Computed values

ZnCu$_2$O$_4$ (#160), substitutional Au impurity at the Zn site (Au$_{\mathrm{Zn}}$) (6-fold site), 1/4 substitution by r²SCAN (remark: doubtful) → substitution energy E$_{sub}$ 3.72 eV